{"compound": "chalcopyrite CuBSe2", "space_group": "I-42d", "system": "Ge substituting for Cu, 1 in 10", "method": "AM05", "remark": "doubtful: it includes the strain energy of another functional's geometry", "substitution energy [eV]": 2.97}
{"compound": "Sc2FeRh5B2", "space_group": "P4/mbm", "system": "Ta substituting for Sc, 1 in 8", "method": "DFT (r2SCAN)", "substitution energy [eV]": 1.73}
{"compound": "CaMg₂Y₃", "space_group": "#123", "system": "point defect Cd_Mg, on 1 of 8 sublattice sites", "method": "SevenNet-l3i5 (machine-learned potential)", "substitution energy [eV]": -0.64}
{"compound": "corundum-type In2O3", "space_group": "R-3c", "system": "Pd substituting for In, 1 in 12", "method": "hybrid DFT (HSE06)", "remark": "doubtful: it includes the strain energy of another functional's geometry", "substitution energy [eV]": 4.41}